Ir2S3 in Pbcn, Pt-for-Ir substitution, 1/16 substitution / HSE06 / calculated maximum gap around the Fermi energy: 1.184 eV / calculated HOMO-LUMO gap: 0.000 eV
Cd2SeTe (100) surface in P4/nmm, film thickness 4.2 Å / HSE06 / electron affinity (EA): 3.85 eV